r2SCAN run on tetragonal SrPt2CuGa [I-4m2] finished: bare intraband plasma frequency ħω_p = 4.39 eV, unscreened plasma energy (minimum over polarisation directions) = 3.55 eV, energy of the lowest-lying plasmon = 12.75 eV, −Re(ε)/Im(ε) at a wavelength of 633 nm = 0.01, solar-weighted absorptance of an optically thick sample = 42 %, luminous transmittance of a 10 nm thick film = 29 %
r2SCAN run on tetragonal Sr2ScHO3 [P4/nmm] finished: electric field gradient V_zz at Sc = 5.68 ×10²¹ V/m², asymmetry parameter of the electric field gradient at Sc = 0.00, absolute value of the nuclear quadrupole coupling constant of scandium = 30.2 MHz, highest-frequency Sc NQR line = 6.47 MHz, electric field gradient V_zz at H = 0.149 ×10²¹ V/m², asymmetry parameter of the electric field gradient at H = 0.00
r2SCAN run on tetragonal La5Cu2Zn [I4/mcm] finished: μ_0M_s = 0.036 T, spin polarization at the Fermi level = 1 %
r2SCAN run on Ba3MgGe2 [Ibam] finished: avg. Bader vol. (Ba) = 33.2 Å³, avg. Bader vol. (Mg) = 9.2 Å³, avg. Bader vol. (Ge) = 51.2 Å³
r2SCAN run on trigonal NaPtTeO6 [P-31c] finished: volume per atom = 13.1 Å^3/atom
r2SCAN+U run on rhombohedral FrMnF3 [R-3m] finished: magnetization M = 0.00 μB/atom
r2SCAN run on hexagonal Nb4GeC2As [P-6m2] finished: CIE L* = 77, a* (CIELAB colour) = -1, CIELAB yellow-blue coordinate b* = 2, C* (CIELAB color) = 2
r2SCAN run on rhombohedral Pd3Ga2 [R-3m] finished: ε_2^inter(3 eV) = 9.0, ε_2^inter(5 eV) = 7.5